First-principles data

When C2H7N3O2 in P-1 (external pressure of 3 GPa) is calculated with PET-OMAD-S+D3(BJ) (machine-learned potential), the lowest optical phonon at the zone centre (negative if imaginary) is 80.64 cm⁻¹. We ran PET-OMAD-S+D3(BJ) (machine-learned potential) on SnSiSSe3 in P2_1/m (remark: doubtful: it relaxed to a cell whose proportions differ from the given one's by over 8%) and found that its lowest optical phonon at the zone centre (negative if imaginary) is 49.65 cm⁻¹. We ran DFT (PBEsol) on PbSnZnSe3 in I4mm and found that its lowest optical phonon at the zone centre (negative if imaginary) is -106.1 cm⁻¹. We ran rev-vdW-DF2 on Sb8Se9 in R-3m and found that its lowest optical phonon at the zone centre (negative if imaginary) is 17.92 cm⁻¹. We ran r2SCAN meta-GGA on hexagonal CdTe and found that its lowest optical phonon at the zone centre (negative if imaginary) is 28.49 cm⁻¹. When KAlSe2 in I4/mcm is calculated with r2SCAN meta-GGA, the lowest optical phonon at the zone centre (negative if imaginary) is 79.97 cm⁻¹. When the Li-Hf-Pt-Ga compound LiHfPtGa in F-43m is calculated with DFT (PBEsol), the lowest optical phonon at the zone centre (negative if imaginary) is 156.6 cm⁻¹, the mean electronic relative permittivity is 16.57, the onset of strong absorption (10 per μm) is 2.077 eV, the reflectance at 589 nm is 54.40 %, the refractive index at 589 nm is 6.559 and the long-wavelength refractive index (mean over directions) is 4.070. We ran MACE-MPA-0 (machine-learned potential) on zirconium cobalt phosphide (ZrCo2P2) in I4/mmm and found that its lowest optical phonon at the zone centre (negative if imaginary) is 112.2 cm⁻¹.